Calculated properties

| compound | case | theory | quadrupole coupling eQVzz/h of ⁹¹Zr [MHz] | field-gradient asymmetry η | net spin on the atom (in its Voronoi cell) [electrons] | net s spin on the atom (in its PAW sphere) [electrons] | net p spin on the atom (in its PAW sphere) [electrons] | net d spin on the atom (in its PAW sphere) [electrons] |
|---|---|---|---|---|---|---|---|---|
| m-zirconia | La substitutional on Zr neighboring a N substitutional on O (La_Zr–N_O), charge +3, spin 1/2, on the O site with 3 Zr at a mean 2.09 Å, about C1 symmetry, nucleus: Zr with 7 O at 2.04 to 2.44 Å, 3.41 Å from the atom with the most spin | HSE06 | -43.0 | 0.70 | 0.008 | 0.001 | 0.001 | 0.004 |